[ωB97M-V/SMD//B3LYP-D4 with no outer waters] [VCl2(H2O)4](aq), octahedral coordination, spin quartet: WBI(V–Cl) = 0.36, vanadium–water Wiberg bond order (WBO) = 0.23
[ωB97M-V/SMD//B3LYP-D4 with no outer waters] [VOCl(OH)3]²⁻ dianion in the aqueous phase, distorted trigonal bipyramidal, doublet: WBI(V–Cl) = 0.37, Wiberg bond index for V–O(oxido) = 1.76, WBI_min(V–OH) = 0.58, greatest Wiberg bond index from V to a hydroxido ligand = 0.59